Calculated properties

r2SCAN+rVV10 gives CH4 on a 2×2 InP(100) surface terminated in P dimers, one H per dimer (coverage 0.72 per nm², intact) a shortest adsorbate-surface C(ads)···In(surf) contact (non-bonded) of 3.73 Å and a largest change in C–H bond distance upon adsorption of 0.004 Å.